DFT results

* a-InGaZnO$_4$ at a low density of 5.53 g/cm³, O atom (bonded to 1 Ga and 2 Zn; 3.88 Å from the defect) at an O vacancy (charge +2; the missing O was bonded to 1 In, 1 Ga and 2 Zn; nearest metals Ga at 2.4 Å, In at 2.5 Å, Zn at 2.5 Å, Zn at 2.8 Å and Ga at 3.2 Å): DFT (r2SCAN) (remark: not checked against measurements; a learned potential made the glass; without the cell's charged background, about 0.2 eV higher per unit of positive charge; with the core hole its sign may differ) initial-state O 1s binding-energy shift (relative to its element's mean in the defect-free film) -0.06 eV, initial-state O 1s binding-energy shift (relative to the same atom without the defect) 0.06 eV